r2SCAN+rVV10 predicts that C13H11BrN2O (P-1) has a V_zz at the O nucleus of 13.3 ×10²¹ V/m², an EFG asymmetry parameter η at the O site of 0.43, a size of the O NMR quadrupolar coupling C_Q of 8.24 MHz, a maximum oxygen nuclear quadrupole resonance (NQR) frequency of 2.39 MHz, a V_zz at the Br nucleus of 74.4 ×10²¹ V/m² and an EFG asymmetry parameter η at the Br site of 0.04.

r2SCAN+rVV10 shifted to the HSE06 gap gives RhSbBr6 (C2) a refractive index in the long-wavelength limit of 2.40, an ε_∞ of 5.76, an index of refraction at 589 nm of 2.74, a long-wavelength birefringence of 0.082, a birefringence Δn at 589 nm of 0.156 and a direct absorption onset at α = 1 μm⁻¹ of 2.09 eV.

r²SCAN predicts that YGaSi (Imma) has a ħω_p (intraband, unscreened) of 3.08 eV, a lowest bare plasma energy over all polarisations of 2.80 eV, a lowest plasmon energy of 15.04 eV, a solar absorptance of an opaque sample of 43 %, a luminous transmittance of a 10 nm thick film of 22 % and a hyperbolic window width of 0.00 eV.

r²SCAN predicts that RuPdAl2 (P4/mmm) has a L* of 75, a CIELAB a* of 1, a CIELAB b* (+ yellow, − blue) of 9 and a CIELAB chroma of 9.

r²SCAN predicts that ZnMgCa (Pnma) has a Ca 3d partial density of states at the Fermi level per eV per Ca atom of 0.61 and a Zn 3d partial density of states at the Fermi level per eV per Zn atom of 0.004.

HSE06 predicts that Nd4PrN5 (I4) (remark: 4f levels left out) has a calculated bandgap energy of 0.64 eV.

r2SCAN+U predicts that CoBa2KO4 (I4/mmm) has a V_zz at the O nucleus of -7.49 ×10²¹ V/m², an EFG asymmetry parameter η at the O site of 0.65, a size of the O NMR quadrupolar coupling C_Q of 4.63 MHz and a maximum oxygen nuclear quadrupole resonance (NQR) frequency of 1.30 MHz.

r²SCAN predicts that ScCuCaTeSe2 (Cmcm) has a mean Bader atomic volume of calcium of 14.6 Å3, a mean Bader atomic volume of copper of 14.3 Å3, a mean Bader atomic volume of scandium of 11.2 Å3, a mean Bader atomic volume of tellurium of 37.2 Å3 and a mean Bader atomic volume of selenium of 32.9 Å3.